BKS (force field) predicts that SiO2 (silicon dioxide) (I41/amd) has an energy relative to the P3221 structure of -90.29 meV/atom.